Calculated properties

a-InGaZnO (In:Ga:Zn = 1:1:4), Zn atom (bonded to 4 O; 3.39 Å from the defect) at interstitial H (charge +1; as a hydroxyl; nearest metals Zn at 2.4 Å, Ga at 2.4 Å, Zn at 2.6 Å, In at 2.7 Å and Ga at 3.3 Å) | LAK on r2SCAN geometries (remark: such values missed their lab check; a learned potential made the glass; includes a lasting rearrangement of the glass) | zinc-67 quadrupolar coupling C_Q 34.3 MHz